DFT (PBEsol) run on Al2 Co1 Ru2 (I4/mmm, tetragonal) (remark: without LO-TO splitting) finished: highest optical phonon frequency at Γ = 397 cm⁻¹
DFT (PBEsol) run on Tl4InI5 (Immm) (remark: without LO-TO splitting) finished: highest optical phonon frequency at Γ = 82 cm⁻¹
DFT (PBEsol) run on Ga1 Mo1 O3 (C2/c, monoclinic) (remark: not the ground state; without LO-TO splitting) finished: highest optical phonon frequency at Γ = 741 cm⁻¹
DFT (PBEsol) run on In1 Ru1 Zr6 (R-3, rhombohedral) (remark: without LO-TO splitting) finished: highest optical phonon frequency at Γ = 231 cm⁻¹
DFT (PBEsol) run on BaV2CoO8 (P-3) (remark: doubtful; without LO-TO splitting) finished: highest optical phonon frequency at Γ = 910 cm⁻¹
DFT (PBEsol) run on Mg1 Zn2 Zr1 (P4/mmm, tetragonal) (remark: without LO-TO splitting) finished: highest optical phonon frequency at Γ = 242 cm⁻¹
SevenNet-l3i5 (machine-learned potential) run on Cu4 Ga1 Pt1 (P-3m1, trigonal) (remark: without LO-TO splitting) finished: highest optical phonon frequency at Γ = 232 cm⁻¹
DFT (PBEsol) run on Ag1 Au1 Br4 Cl2 Cs2 (I4/mmm, tetragonal) (remark: without LO-TO splitting) finished: highest optical phonon frequency at Γ = 306 cm⁻¹
DFT (PBEsol) run on Mg5PdCu4 (P4/mmm) (remark: without LO-TO splitting) finished: highest optical phonon frequency at Γ = 296 cm⁻¹
DFT (PBEsol) run on Fe1 Ge1 Hf1 (P4/nmm, tetragonal) (remark: without LO-TO splitting) finished: highest optical phonon frequency at Γ = 308 cm⁻¹
DFT (PBEsol) run on Mo2 V3 (R-3m, rhombohedral) (remark: without LO-TO splitting) finished: highest optical phonon frequency at Γ = 277 cm⁻¹
PET-MAD-S 1.6 (machine-learned potential) run on Ca1 Cu1 Mg1 (P21/c, monoclinic) (remark: without LO-TO splitting) finished: highest optical phonon frequency at Γ = 234 cm⁻¹
PET-OMAD-S+D3(BJ) (machine-learned potential) run on Bi5 S3 Sb1 Te6 (Cm, monoclinic) (remark: without LO-TO splitting) finished: highest optical phonon frequency at Γ = 216 cm⁻¹
MEAM (force field) run on Cr4Fe5 (I4/mmm) (remark: without LO-TO splitting) finished: highest optical phonon frequency at Γ = 284 cm⁻¹
PET-OMAD-S+D3(BJ) (machine-learned potential) run on Bi1 Br6 Cs1 Sr1 (P312, trigonal) (remark: doubtful: it relaxed to a cell whose proportions differ from the given one's by over 8%; without LO-TO splitting) finished: highest optical phonon frequency at Γ = 165 cm⁻¹
PET-MAD-S 1.6 (machine-learned potential) run on As1 Sn2 Te1 (R3m, rhombohedral) (remark: without LO-TO splitting) finished: highest optical phonon frequency at Γ = 163 cm⁻¹
EAM (force field) run on Fe1 Ni2 Pt2 (R3m, rhombohedral) (remark: without LO-TO splitting) finished: highest optical phonon frequency at Γ = 277 cm⁻¹
DFT (PBEsol) run on Pt7Au2 (P-31m) (remark: without LO-TO splitting) finished: highest optical phonon frequency at Γ = 167 cm⁻¹
DFT (PBEsol) run on ThTlTe2Br (P21/m) (remark: without LO-TO splitting) finished: highest optical phonon frequency at Γ = 186 cm⁻¹
PET-OMat-S (machine-learned potential) run on Ni1 Rh3 (I4/mmm, tetragonal) (remark: without LO-TO splitting) finished: highest optical phonon frequency at Γ = 233 cm⁻¹
PET-MAD-S 1.6 (machine-learned potential) run on Y6ZnSe5 (C2/m) (remark: without LO-TO splitting) finished: highest optical phonon frequency at Γ = 201 cm⁻¹
SevenNet-l3i5 (machine-learned potential) run on Au3In2Bi (Cmcm) (remark: without LO-TO splitting) finished: highest optical phonon frequency at Γ = 133 cm⁻¹
DFT (PBEsol) run on NbNiSi2 (P4/nmm) (remark: without LO-TO splitting) finished: highest optical phonon frequency at Γ = 394 cm⁻¹
DFT (PBEsol) run on Au8 Cu1 (I4/mmm, tetragonal) (remark: without LO-TO splitting) finished: highest optical phonon frequency at Γ = 146 cm⁻¹